{"formula": "orthorhombic SnBaS₂", "sg": "Pmn2₁, No. 31", "xc": "r²SCAN+rVV10", "electron effective mass [m_e]": 0.38}